We ran DFT (r2SCAN) on NbScSb (I4/mmm) and found that its states at the Fermi level per eV per atom of its element (Sc 3d) is 0.85, its states at the Fermi level per eV per atom of its element (Nb 4d) is 0.71, its states at the Fermi level per eV per atom of its element (Sb 5s) is 0.006 and its states at the Fermi level per eV per atom of its element (Sb 5p) is 0.089. We ran DFT (r2SCAN) on ThSi2-type BaGe2 (I41/amd) and found that its wavelength (dip in reflectance) is 520 nm and its reflectance (dip in reflectance) is 33 %. We ran DFT (r2SCAN) on Ga₄AuAg₃Ba₂ (P-4m2) and found that its permittivity at 633 nm (ε1) is -13 and its permittivity at 633 nm (ε2) is 14. We ran DFT (r2SCAN) on Pt₆Ca₂BP (Pmmn) and found that its interband ε2 (3 eV) is 12 and its interband ε2 (5 eV) is 6.5. When AuZrHf₂ (P4/mmm) is calculated with DFT (r2SCAN), the volume is 21.0 Å³ per atom. When SrI2 (Pnma) is calculated with r2SCAN+rVV10 shifted to the HSE06 gap, the refractive index at long wavelengths is 1.93, the electronic permittivity is 3.74, the refractive index at 589 nm is 1.99, the birefringence at long wavelengths is 0.025, the birefringence at 589 nm is 0.029 and the Abbe number is 25. As measured, SrI2 (Pbca) has a refractive index of 2.05 (at 435 nm, Eu-doped). When Al₇Te₁₀ (R32) is calculated with r2SCAN+rVV10 shifted to the HSE06 gap, the refractive index at 589 nm (across c) is 2.94 and the refractive index at 589 nm (along c) is 2.97. We ran DFT (r2SCAN) on Ga₃Nb₄Ta₂C₃ (C2/c) and found that its field gradient Vzz (Ta) is 8.19 ×10²¹ V/m², its field gradient's asymmetry (Ta) is 0.05, its quadrupole coupling size (Ta) is 628 MHz and its highest NQR line (Ta) is 135 MHz. When C₁₂H₉GdN₂O₈ (Cc) is calculated with r2SCAN+rVV10 shifted to the HSE06 gap, the refractive index at long wavelengths is 1.87, the electronic permittivity is 3.48, the refractive index at 589 nm is 1.97, the birefringence at long wavelengths is 0.432, the birefringence at 589 nm is 0.559 and the Abbe number is 8.8. We ran r2SCAN+rVV10 on BiRb₂Cs₄As (P-6m2) and found that its volume is 49.5 Å³ per atom. When Ti2Ir3In2 (R-3m) is calculated with DFT (r2SCAN), the elastic constant (C11) is 281 GPa, the elastic constant (C12) is 121 GPa, the elastic constant (C13) is 127 GPa, the elastic constant (C33) is 240 GPa, the elastic constant (C44) is 69.6 GPa and the elastic constant (C14) is 8.3 GPa. We ran DFT (r2SCAN) on Ga₅Ir₂La (Immm) and found that its states at the Fermi level per eV per atom of its element (La 5d) is 0.40, its states at the Fermi level per eV per atom of its element (La 4f) is 0.13, its states at the Fermi level per eV per atom of its element (Ir 5d) is 0.46, its states at the Fermi level per eV per atom of its element (Ga 4s) is 0.037 and its states at the Fermi level per eV per atom of its element (Ga 4p) is 0.26.